With DFT (r2SCAN), we obtain for Zr diffusion along the Σ3(111)[1$\bar{1}$0] symmetric tilt GB in fcc Cu (remark: this method missed its lab check) a segregation energy, E$_{seg}$, with respect to the most stable bulk site in Cu (negative for attraction) of 0.05 eV.